Simulation summary

Formula  System  Method  Remark  Closest-approach distance at 300 eV [Å]  Closest-approach distance at 1000 eV [Å]  Closest-approach distance at 3000 eV [Å]
neutral Os atom interacting with a neutral Tl atom in vacuum  lowest electronic state found, head-on collision, by centre-of-mass energy  scalar-relativistic ωB97M-V  not checked against measurements  1.035  0.788  0.594